At the DFT (PBEsol) level, a (010) slab of Cd3SSeTe (space group #8) (thickness t = 8.7 Å) shows a mean nearest-neighbor separation of 2.554 angstrom, a slab thickness d between the centres of the outermost atoms of 7.352 angstrom and a separation of the closest pair of atoms of 2.464 angstrom. At the DFT (PBEsol) level, a (110) slab of Heusler Ni2MnSb (space group #225) (thickness t = 8.4 Å) shows a mean nearest-neighbor separation of 2.497 angstrom, a slab thickness d between the centres of the outermost atoms of 7.189 angstrom and a separation of the closest pair of atoms of 2.451 angstrom. At the DFT (PBE) level, the (100) surface of Mg2SnSiN4 (space group I-4) (7.1 Å film) shows a mean nearest-neighbor separation of 1.863 angstrom, a slab thickness d between the centres of the outermost atoms of 6.429 angstrom and a separation of the closest pair of atoms of 1.716 angstrom. At the DFT (PBE) level, a (110) slab of vacancy-ordered double perovskite cesium hexachloroplumbate(IV) (space group #225) (thickness t = 7.7 Å) shows a mean nearest-neighbor separation of 2.801 angstrom, a slab thickness d between the centres of the outermost atoms of 7.176 angstrom and a separation of the closest pair of atoms of 2.550 angstrom. At the DFT (PBE) level, a (010) slab of Al2Ga2P3As (space group #8) (thickness t = 5.9 Å) shows a mean nearest-neighbor separation of 2.365 angstrom, a slab thickness d between the centres of the outermost atoms of 4.489 angstrom and a separation of the closest pair of atoms of 2.316 angstrom. At the DFT (PBE) level, a (001) film of yttrium antimonide (YSb) (approx. thickness 9 Å, Sc instead of the outermost Y) shows a mean nearest-neighbor separation of 2.980 angstrom, a distance between the outermost atomic planes of 6.249 angstrom and a separation between a replacement atom and the closest atom in the rest of the thin film of 2.850 angstrom. According to DFT (PBE), the (001) surface of rock-salt NbC (space group Fm-3m) (9.0 Å film) has a mean nearest-neighbor separation of 2.146 angstrom, a slab thickness d between the centres of the outermost atoms of 6.803 angstrom and a separation of the closest pair of atoms of 2.052 angstrom. At the PBE+D3(BJ) level, a sheet of palladium titanium molybdenum sulfide (PdTiMoS6) (space group #8) (3-layer slab) shows a mean nearest-neighbor separation of 2.380 angstrom, a distance between the outermost atomic planes of 14.82 angstrom and an average interlayer spacing of 5.595 angstrom. At the DFT (PBEsol) level, a (101) slab of manganese distannide (MnSn2) (space group #140) (thickness t = 8.2 Å) shows a mean nearest-neighbor separation of 2.655 angstrom, a slab thickness d between the centres of the outermost atoms of 6.825 angstrom and a separation of the closest pair of atoms of 2.595 angstrom. At the DFT (PBE) level, a (010) slab of orthorhombic magnesium silicon nitride (space group #33) (thickness t = 9.7 Å) shows a mean nearest-neighbor separation of 1.799 angstrom, a slab thickness d between the centres of the outermost atoms of 8.492 angstrom and a separation of the closest pair of atoms of 1.647 angstrom. According to DFT (PBEsol), a (11-20) slab of indium gallium aluminum antimonide (InGa2Al2Sb5) (space group #160) (thickness t = 6.6 Å) has a mean nearest-neighbor separation of 2.673 angstrom, a slab thickness d between the centres of the outermost atoms of 5.232 angstrom and a separation of the closest pair of atoms of 2.632 angstrom. At the PBE+D3(BJ) level, a sheet of antimony triselenide (Sb2Se3) (space group #62) (2-layer slab) shows a mean nearest-neighbor separation of 2.677 angstrom, a distance between the outermost atomic planes of 11.23 angstrom and an average interlayer spacing of 5.964 angstrom.